Simulation summary

When the (0001) surface plane of Ca-Ru-Zn compound Ca$_{2}$RuZn$_{6}$ (space group P-3m1) (17.4 Å slab) is calculated with r2SCAN+SOC, the work function φ is 3.8 eV.